DFT results

Q: What does r²SCAN+rVV10 give for amorphous SiO2 on 4H-SiC(11-20), slab 3 of 3 (remark: an idealized interface; not checked against measurements)?
A: The inverse areal capacitance of the interface with ions held fixed is 6.2 m²/F and the clamped-ion equivalent oxide thickness change ΔEOT is 2.2 Å.

Task: estimate the r²SCAN+rVV10 result for SrZn$_{2}$P$_{2}$(0001) with a SrMg$_{2}$N$_{2}$(0001) overlayer.
Answer: ideal work of separation 0.94 J m⁻², shortest distance across the interface 2.00 Å and interface dipole potential step ΔV -1.71 eV

Q: What does r²SCAN+rVV10 give for the Cu(001)/GaN(10$\bar{1}$0) interface?
A: The interfacial spacing d is 1.96 Å.

Q: What does DFT-r2SCAN give for V$_{2}$Ga$_{5}$ on top of Si(110)?
A: The specific interfacial energy is 0.99 J m⁻².

Q: What does r²SCAN+rVV10 give for hexagonal Zr(10-10) on an orthorhombic Ag2BaSnSe4(010) substrate?
A: The shortest distance across the interface is 2.63 Å and the interface dipole potential step ΔV is -0.64 eV.

Q: What does r²SCAN+rVV10 with HSE06 band edges give for Fd-3m LiZn(111) on Fm-3m Rb2SnCl6(111) (remark: this method failed a lab check: a barrier's change between two metals on one substrate)?
A: The Φ$_{Bn}$ is -0.48 eV and the Φ$_{Bp}$ is 4.26 eV.

Task: estimate the DFT-r2SCAN result for PdCu on top of GaAs(100).
Answer: specific interfacial energy 0.19 J m⁻²

Task: estimate the r²SCAN+rVV10 with HSE06 band edges result for a film of PbS(100) on Sc$_{2}$O$_{3}$(100).
Answer: valence band offset ΔE$_{v}$ (positive if lower in Sc$_{2}$O$_{3}$) 2.89 eV

Task: estimate the DFT-r2SCAN result for TiS on top of InGaP$_{2}$(001).
Answer: specific interfacial energy 0.93 J m⁻²

Q: What does DFT-HSE06 give for F-43m InP(110) on F-43m CdSe(110) (remark: this method missed its lab check)?
A: The conduction band offset ΔE$_{c}$ (positive if lower in CdSe) is 0.41 eV.

Task: estimate the r²SCAN+rVV10 with HSE06 band edges result for the Ag(001)/BiOCl(001) interface.
Answer: Φ$_{Bn}$ -0.12 eV

Q: What does r²SCAN+rVV10 give for Ag(111) on BaO-ended BaTiO3(001) (cubic perovskite structure) (remark: this method failed a lab check: a work of adhesion's change between two substrates)?
A: The ideal work of separation is 0.60 J m⁻², the interfacial work of adhesion (bounded above by 2γ of the metal) is 0.60 J m⁻² and the equilibrium contact angle is 121 degrees.

Q: What does r²SCAN+rVV10 give for PbFI/In2Se3-down bilayer?
A: The interlayer adhesion energy is 10.37 meV Å⁻², the vdW gap width is 3.68 Å and the potential step due to the interface dipole is -0.061 eV.

Task: estimate the r²SCAN with HSE06 band edges result for α-FeSi$_{2}$ on top of Si(111) (remark: this method failed its lab check).
Answer: Φ$_{Bn}$ 0.68 eV and Φ$_{Bp}$ 0.43 eV
In the lab, FeSi2 on Si shows a Schottky barrier for electrons of 0.83 eV ((111) face, n-type Si, tetragonal alpha-FeSi2, probably inhomogeneous contact, Richardson plot).

Q: What does r²SCAN+rVV10 give for P42/n Hf3Ge(110) on P63/mmc WS2(0001)?
A: The shortest distance across the interface is 2.43 Å and the interface dipole potential step ΔV is -0.63 eV.

Q: What does r²SCAN+rVV10 give for Nb$_{2}$O$_{5}$(100) with an YAlO$_{3}$(001) overlayer?
A: The ideal work of separation is 1.46 J m⁻², the shortest distance across the interface is 1.88 Å and the interface dipole potential step ΔV is -1.26 eV.